With DFT-r2SCAN, we obtain for TbB4 (P4/mbm) an interband part of Im ε(ω) at a photon energy of 0.5 eV of 52, an interband part of Im ε(ω) at a photon energy of 0.75 eV of 47, an interband part of Im ε(ω) at a photon energy of 1 eV of 29, an interband part of Im ε(ω) at a photon energy of 1.25 eV of 16, an interband part of Im ε(ω) at a photon energy of 1.5 eV of 9.9 and an interband part of Im ε(ω) at a photon energy of 2 eV of 7.5.